Computed values

* HgZn2S2Te (space group Imm2): Stillinger-Weber (force field) (remark: without LO-TO splitting) top optical phonon 444 cm-1
* Sc₂Se (space group P6₃/mmc), (101̄1)-oriented surface, 8.9 Å thick layer: DFT (PBEsol) work function 3.43 eV
* SrAg₂Te₂ (space group I4/mmm): PET-OMAD-S (machine-learned potential) lowest optical phonon at the zone centre (negative if imaginary) 67.29 cm⁻¹
* MgZn₂Al₂ (space group I4/mmm), (100)-oriented surface, 7.7 Å thick layer: TM (remark: doubtful) work function 4.14 eV